Computed values

With transition-state theory on optB88-vdW//r2SCAN+rVV10, we obtain for (1,3-cyclohexadiene)(p-cymene)ruthenium adsorbed on a full inhibitor layer of acetylacetone (enol) (bound by Hacac + NH2* → C5H7O2* + NH3; 3.4 per nm²), less one molecule per cell, on a-Si<sub>3</sub>N<sub>4</sub> with 4.3 NH<sub>2</sub>/nm² and 4.3 NH/nm² (1.16 nm² cell) (remark: not checked against measurements; crowded by its periodic images; one patch of a glass that a learned potential made; the slab has a lower form; with estimated vibrations) an Arrhenius E<sub>a</sub> for molecular desorption at 250 °C of 1.05 eV, a log10 of the rate coefficient for molecular desorption in s⁻¹ at 150 °C of 6.4, a log10 of the rate coefficient for molecular desorption in s⁻¹ at 250 °C of 8.8 and a log10 of the rate coefficient for molecular desorption in s⁻¹ at 350 °C of 10.4.
With ωB97M-V without VV10//ωB97X-D3(BJ), we obtain for gaseous RhCp(PH3) (name: (cyclopentadienyl)(phosphine)rhodium) (remark: not checked against measurements; a ground state's spin is unsure) a mean static electronic polarisability of 18.1 Å^3.
With ωB97M-V//r2SCAN+rVV10, we obtain for H2Se adsorbed on Si(100)-(2×1), with one Cl on each dimer atom (coverage 0.85 per nm², intact) (remark: not checked against measurements) an adsorption energy (negative if bound) of -0.18 eV.
With HSE06 on r2SCAN geometries, we obtain for an O atom (bonded to 1 In, 1 Ga and 1 Zn; 3.44 Å from the defect) at an O vacancy holding one H (charge +1; as H on metal; the missing O was bonded to 2 In and 2 Zn; nearest metals In at 2.1 Å, In at 2.3 Å, Zn at 2.5 Å, Zn at 3.1 Å and In at 3.7 Å) in amorphous phase of In-Ga-Zn-O with 2:1:2 cation stoichiometry (remark: such values missed their lab check; a learned potential made the glass) an electric quadrupole coupling constant C_Q of the O-17 nucleus of 4.34 MHz.
Calculations on HCl* + O* → OH* + Cl* on Co(0001) with RPBE//rev-vdW-DF2 (remark: not checked against measurements) yield a reaction energy relative to isolated adsorbed species, without coadsorbate interactions of -1.33 eV.
Calculations on a surface Ir atom (bonded to H and 9 Ir, and to S of the adsorbate; 0.1 Å above the adsorbate-free surface's top heavy atom; one of 2 alike) beside reacted H2S (split into S (on Ir) and 2 × H (on Ir)) on adsorbate-free Ir(111) (coverage 0.98 per nm²) with RPBE ΔSCF on r2SCAN+rVV10 geometries (remark: other products may be lower) yield an Ir 4f7/2 core-level binding energy (CLBE, Fermi-level reference, aligned to one measured peak) of 60.61 eV and an E<sub>B</sub>(Ir 4f7/2) − E<sub>B</sub>(substrate Ir 4f7/2) of -0.20 eV.
With r2SCAN with HSE06 band edges, we obtain for Ga on Y's site in cubic Y2O3 in Ia-3 (on the 8a site with 6 O neighbours at a mean 2.28 Å) (remark: such peaks were too low in GaN) a peak emission energy E<sub>em</sub> for hole capture at charge -2 (if radiative) of 2.80 eV.
Calculations on Ta(NtBu)(NEt2)3 adsorbed on hydroxylated anatase TiO2(001), with 4.7 terminal OH per nm² (coverage 0.39 per nm², intact) with rev-vdW-DF2//r2SCAN+rVV10 (remark: not checked against measurements; the real surface's reconstruction is left out; at best metastable, as a reacted form is lower in r2SCAN+rVV10) yield an adsorption energy (negative if bound) of -1.15 eV.
Calculations on BF* + H* → HF* + B* on Mo(110) with optB88-vdW//rev-vdW-DF2 (remark: not checked against measurements) yield a reaction energy relative to isolated adsorbed species, without coadsorbate interactions of 2.08 eV.
Calculations on the C54 TiSi2(001) / about 5 Å of melt-quenched TiN / C54 TiSi2(001) junction (the lowest in energy of 3 small samples, listed from the bottom up, close-packed rows parallel, with a the shortest axis and c the longest) with PBEsol + Landauer transport (remark: the same calculation in r2SCAN missed its lab check on sharp joins of pure metals; a learned potential made the glass; the film has reacted with the leads) yield an areal resistance of 4.02 fΩ m², an average reflection probability R of 68.4 % and a Landauer–Büttiker conductance per unit area of 0.1699 ×10¹⁵ S/m².
With r2SCAN with HSE06 band edges, we obtain for Zr on Al's site in wurtzite AlN in P63mc (in the growth that favours it most, with chemical potentials relative to the elements of -1.05 eV for Zr and -0.4 eV for Al) (remark: not checked against measurements) a charge-state +1 formation energy (E<sub>F</sub> at the VB maximum) of -1.24 eV, a charge-state 0 formation energy (E<sub>F</sub> at the VB maximum) of 3.47 eV, a charge-state -1 formation energy (E<sub>F</sub> at the VB maximum) of 8.74 eV, a charge-state -2 formation energy (E<sub>F</sub> at the VB maximum) of 14.69 eV and a formation energy (E<sub>F</sub> = E<sub>g</sub>/2) of 1.56 eV.
With RPBE//rev-vdW-DF2, we obtain for the reaction HF* → F* + H* on Mo/N-terminated β-Mo2N(001) (remark: not checked against measurements) a reaction energy relative to isolated adsorbed species, without coadsorbate interactions of -1.35 eV.
Calculations on rutile-structured TiO<sub>2</sub> with Y-for-Ti and F-for-O substitutions (1 and 1, respectively, per 8-f.u. supercell) (lowest arrangement found, stress-free, space group Cm) with HSE06 on r2SCAN+rVV10 geometries (remark: not checked against measurements) yield a calculated bandgap of 3.73 eV.
With ωB97M-V/SMD//B3LYP-D4, we obtain for the second intermediate in the aqueous cleavage of the Sn-O bond of Sn(OH)3-OSi(OH)3 (a cluster model of a silicate of Sn) by H2O2 (keeping its O-O bond) (3 further explicit waters, etchant at 1 mol/L, a path on which the metal first binds the new group; at this point: with the bond whole and a new group other than water on the metal) a WBI of the Sn–O bond to the leaving group of 0.25, an IAO-derived charge of the tin center of 1.94 e and an IAO atomic charge on the departing O atom of -0.87 e.
With ωB97M-V//ωB97X-D3(BJ), we obtain for the gas-phase dissociation TiCpBr2⁺ → TiBr2 + Cp⁺ (remark: not checked against measurements) an E<sub>diss</sub> at 0 K of 4.38 eV.
With ωB97M-V//ωB97X-D3(BJ), we obtain for gaseous C7F8 (name: octafluorotoluene) (remark: not checked against measurements) a vertical detachment energy of the anion of 1.91 eV.
Calculations on a surface Ni atom (bonded to 6 Al and 3 Ni, and to S of the adsorbate; 0.1 Å above the adsorbate-free surface's top heavy atom) beside reacted SF6 (split into F3S (on Ni) and 3 × F (on Al)) on bare NiAl(110) (coverage 1.08 per nm²) with r2SCAN+rVV10 (remark: other products may be lower) yield a Ni-Al bond length (min) of 2.48 angstrom, a distance from Ni to its farthest bonded Al neighbor of 2.64 angstrom, a minimum bond distance r<sub>min</sub>(Ni–Ni) of 2.75 angstrom, a longest Ni–Ni bond of 2.90 angstrom and a nickel–sulfur bond distance to the adsorbate of 1.96 angstrom.
Calculations on a Zn atom (bonded to 4 O; 2.35 Å from the defect) at interstitial H (charge +1; as a hydroxyl; nearest metals Zn at 2.4 Å, Ga at 2.4 Å, In at 2.4 Å, Ga at 2.8 Å and In at 2.8 Å) in amorphous In-Ga-Zn oxide (In:Ga:Zn = 1:2:1) with HSE06 on r2SCAN geometries (remark: such values missed their lab check; a learned potential made the glass) yield a C_Q (e²qQ/h) of ⁶⁷Zn of -25.5 MHz.
Calculations on an O atom (bonded to 3 In and 1 Zn at 1.97 to 2.43 Å) in amorphous phase of In-Ga-Zn-O with 4:1:1 cation stoichiometry (defect-free, quenched sample 1) with HSE06 on r2SCAN geometries (remark: such values missed their lab check; a learned potential made the glass) yield an electric quadrupole coupling constant C_Q of the O-17 nucleus of 1.55 MHz.
Calculations on the gas-phase reaction MoH2Cp2 + Si(OH)(NH2)3 → MoH2(OSi(NH2)3)Cp + CpH (second reactant: a molecular model of a silanol on nitride; surface modeled: silicon nitride) with transition-state theory with Eckart tunneling on ωB97M-V//ωB97X-D3(BJ) (remark: not checked against measurements) yield a log10 per-collision reaction probability (HPL, 100 °C) of -29.9, a log10 per-collision reaction probability (HPL, 200 °C) of -25.2, a log10 per-collision reaction probability (HPL, 300 °C) of -22.1 and a log10 per-collision reaction probability (HPL, 400 °C) of -19.8.
With LC-ωPBE-D3(BJ)/SMD//B3LYP-D4, we obtain for aqueous Si-O scission with H<sub>3</sub>PO<sub>4</sub> as the etching species (SiF<sub>3</sub>-OSi(OSiH<sub>3</sub>)<sub>3</sub> cluster for SiO<sub>2</sub>) (3 further explicit waters, etchant at 1 mol/L, associative path) (remark: this method missed its lab check) a ΔG of the reactant complex vs. separated reactants (25 °C) of 21.0 kJ/mol, a relative Gibbs energy of intermediate 1 (adduct, 25 °C, separated reactants = 0) of 10.8 kJ/mol, a Gibbs free energy of the second intermediate (adduct) relative to the separated reactants at 25 °C of 35.1 kJ/mol, a relative Gibbs energy of TS3 (Si-O scission, 25 °C, separated reactants = 0) of 47.4 kJ/mol and a Gibbs free energy change from the separated reactants to the product complex at 25 °C of 21.3 kJ/mol.
With r2SCAN with a full core hole, we obtain for an O atom (of a hydroxyl; neighbours In at 2.24 Å (which has 5 O), In at 2.29 Å (6 O), In at 2.34 Å (6 O); H at 0.974 Å; 0.97 Å from the defect) at interstitial H (charge +1; as a hydroxyl; nearest metals In at 2.6 Å, In at 2.7 Å, In at 2.8 Å, Ga at 3.0 Å and In at 3.2 Å) in amorphous In-Ga-Zn oxide (In:Ga:Zn = 10:1:1) (remark: such values missed their lab check; a learned potential made the glass) a ΔE<sub>onset</sub> (O K-edge XAS, relative to the same atom without the defect) of 2.37 eV and a change in oxygen K-edge X-ray absorption centroid energy from that of the same atom without the defect of 0.89 eV.
With ωB97M-V//ωB97X-D3(BJ), we obtain for gas-phase elimination of an atomic chlorine anion from Mo(O)HCl⁻ to leave Mo(O)H (remark: not checked against measurements) an E<sub>diss</sub> at 0 K of 2.89 eV.
Calculations on the reaction O-H* + HfCp(NMe2)3 → O-Hf(C5H5)(NMe2)2* + HNMe2 (HfCp(NMe2)3 = (cyclopentadienyl)tris(dimethylamido)hafnium) at a full inhibitor layer of bis(dimethylamino)dimethylsilane (bound by SiMe2(NMe2)2 + H* → SiC4H12N* + C2H7N; 1.7 per nm²), less one molecule per cell, on amorphous HfO<sub>2</sub> surface with an OH density of 6.7 nm⁻² (1.19 nm² cell, gas at 10 Pa) with transition-state theory on r2SCAN+rVV10 (remark: not checked against measurements; from a constrained structure, not a true saddle; one patch of a glass that a learned potential made; with estimated vibrations) yield a base-10 logarithm of the per-site net rate in s⁻¹ at 150 °C, assuming no competing reactions of 2.5, a base-10 logarithm of the per-site net rate in s⁻¹ at 250 °C, assuming no competing reactions of 1.4 and a base-10 logarithm of the per-site net rate in s⁻¹ at 350 °C, assuming no competing reactions of 0.0.
With ωB97M-V//r2SCAN+rVV10, we obtain for pyrrole adsorbed on amorphous SiO2 with 4.1 F per nm² (coverage 0.69 per nm², intact) (remark: not checked against measurements; one small patch, and a learned potential made the glass; the surface is metastable, as it has a lower form) an adsorption energy (negative if bound) of -0.53 eV.
With PBE0-D3(BJ) on r2SCAN+rVV10 geometries, we obtain for one CH4 molecule in H-free amorphous silicon oxycarbide with 9 at.% C (Si<sub>42</sub>C<sub>10</sub>O<sub>64</sub> model) (at one cell's bottleneck, in a ring of 10 Si, 1 C and 9 O atoms, centred 2.34 Å from the nearest atom of the undisturbed glass, closest contact H to O 2.04 Å) (remark: not checked against measurements; the glass is a bond-switching model) a permeation barrier (highest point on the lowest-barrier path through the glass, relative to the free gas) of 1.08 eV and a migration energy E<sub>m</sub> (deepest site to the peak of the lowest-barrier path across the glass) of 1.46 eV.
With ωB97X-D3(BJ), we obtain for the transition state of the gas-phase oxidative addition Rh(acac) + H2O → RhH(acac)(OH) (singlet path; acac: acetylacetonate) a modulus of the imaginary frequency ω‡ of 1063 1/cm and a sum of Hirshfeld charges on the atoms of the first reactant of 0.19 e.
Calculations on a Zn atom (bonded to 5 O at 1.99 to 2.12 Å) in amorphous phase of In-Ga-Zn-O with 3:1:2 cation stoichiometry (defect-free, quenched sample 6) with r2SCAN (remark: such values missed their lab check; a learned potential made the glass) yield a C_Q (e²qQ/h) of ⁶⁷Zn of 13.8 MHz and an asymmetry parameter η of the electric field gradient tensor of 0.78.
With r2SCAN+rVV10, we obtain for the reaction [C4H9S]* + RuCp2 → C5H5* + [C4H9S]Ru(C5H5) (RuCp2 = bis(cyclopentadienyl)ruthenium) at a full inhibitor layer of butanethiol (bound by BuSH → C4H9S* + ½ H2; 5.7 per nm²) on clean ruthenium (0001) surface (1.57 nm² cell) (remark: not checked against measurements; a higher saddle may lie on the way; an inhibitor lifts off the surface, over an unknown barrier; from a constrained structure, not a true saddle; includes a rearrangement of the surface; the top may be a constrained point on the way into the layer) a TS energy relative to separated reactants of 3.68 eV and a barrier height measured from the adsorbed state of 4.19 eV.
With r2SCAN+rVV10//rev-vdW-DF2, we obtain for the bond-breaking step that turns adsorbed CH<sub>3</sub>N(CH<sub>2</sub>)CH<sub>3</sub> into adsorbed CH<sub>3</sub>N(CH<sub>2</sub>)CH<sub>2</sub> plus hydrogen adatom on Al/Rh-terminated RhAl(110) (remark: not checked against measurements) a reaction energy relative to isolated adsorbed species, without coadsorbate interactions of -0.10 eV.
Calculations on the isolated neutral Hf–Re diatomic system (lowest electronic state found, positive if the Re end is positive) with scalar-relativistic r2SCAN yield an electric dipole moment at an internuclear distance of 1 Å of -2.64 D, an electric dipole moment at an internuclear distance of 1.1 Å of -2.81 D, an electric dipole moment at an internuclear distance of 1.2 Å of -2.79 D, an electric dipole moment at an internuclear distance of 1.3 Å of -2.60 D, an electric dipole moment at an internuclear distance of 1.4 Å of -2.34 D and an electric dipole moment at an internuclear distance of 1.5 Å of -2.14 D.
With r2SCAN, we obtain for a single O<sub>2</sub> molecule in an interstitial position in amorphous 2:1 In-Zn oxide (at a site beside a void where it rests at charge 0 as a triplet O2 molecule, with O bonded to no metal, and O bonded to no metal) (remark: a learned potential made the glass; not checked against measurements, and a related check on crystals missed; one site in one model; in a larger cell the conduction band may take its electrons) a correlation energy U including structural relaxation of 0.88 eV.